DFT results

crystal & symmetry & method & remark & net magnetic moment μ [μB per atom] \\
\hline
Li2CuN & P-3m1 & HSE06 & - & 0.0 \\
monoclinic CaEu4N3 & C2/m, monoclinic & r2SCAN & - & 3.6 \\
monoclinic PdBr4 & P2/c, monoclinic & rev-vdW-DF2 & - & 0.0 \\
tetragonal Rh4CuAl3 & I4/mmm, tetragonal & r2SCAN & - & 0.0 \\
Mg(ClO4)2·6H2O & Pmn21 & r2SCAN+D3 & - & 0.0 \\
triclinic NiGaF6 & P-1, triclinic & r2SCAN+U & the magnetic order is undecided & 0.0 \\
monoclinic CrO3 & C2/m, monoclinic & r2SCAN+rVV10 & - & 0.0 \\
rhombohedral CsZr2V3O12 & R-3c, rhombohedral & PBEsol & - & 0.0 \\
orthorhombic CeIrCd2 & Cmcm, orthorhombic & r2SCAN & - & 0.0 \\
tetragonal KNiO2 & I-42d, tetragonal & r2SCAN & - & 0.2 \\
cubic Sr2MnFeO6 & Fm-3m, cubic & r2SCAN+U & - & 0.8 \\
cubic TiOsZnSn & F-43m, cubic & r2SCAN & - & 0.0 \\
hexagonal Mn2Be3Ge3 & P6_3/mcm, hexagonal & r2SCAN & - & 0.0 \\
monoclinic AgPdF4 & C2/m, monoclinic & r2SCAN & - & 0.0 \\
BaIn2Te4 & Cccm & PBE & - & 0.0 \\
Pb3Tm4O9 & R3 & r2SCAN & 4f moments left out & 0.0 \\
rhombohedral UHfN2 & R-3m, rhombohedral & HSE06 & - & 0.6 \\
BaBi2Sb & P3121 & optB86b-vdW & - & 0.0 \\
LiMgRhCl6 & P2/c & r2SCAN & - & 0.0 \\
Na2Cu2TiSe4 & Cm & PBE & - & 0.0 \\
hexagonal Li5Ba3N & P6_3/mcm, hexagonal & r2SCAN & - & 0.0 \\
orthorhombic Cs2LiInSb2 & Ibam, orthorhombic & PBE & - & 0.0 \\
monoclinic Be2Al2Se5 & P2_1, monoclinic & r2SCAN+rVV10 & - & 0.0 \\
tetragonal Na5CuO2S & P4/mmm, tetragonal & r2SCAN & - & 0.0 \\